Hg1 Ti1 (space group P4/nmm) by r2SCAN => largest atomic magnetic moment 1.05 Bohr magnetons, saturation magnetization 0.00 T, magnitude of the spin polarisation of the Fermi-level density of states 0.00 %, energy of the lowest non-ferromagnetic order relative to the ferromagnetic state -10 meV per magnetic atom
Bi11 Gd1 Ge12 Te36 (space group C2) by r2SCAN+rVV10 (remark: the magnetic order is undecided) => largest atomic magnetic moment 7.05 Bohr magnetons, saturation magnetization 0.04 T, energy of the lowest non-ferromagnetic order relative to the ferromagnetic state 0.0 meV per magnetic atom
Mo17TcS36 (space group Amm2) by r2SCAN+rVV10 => largest atomic magnetic moment 0.41 Bohr magnetons, saturation magnetization 0.00 T, energy of the lowest non-ferromagnetic order relative to the ferromagnetic state -5 meV per magnetic atom
Al1 O8 V4 (space group R3m) by r2SCAN+U => largest atomic magnetic moment 1.43 Bohr magnetons, saturation magnetization 0.00 T, energy of the lowest non-ferromagnetic order relative to the ferromagnetic state -10 meV per magnetic atom